SnSi3C4 (space group P-43m); DFT (LDA); static dielectric constant 11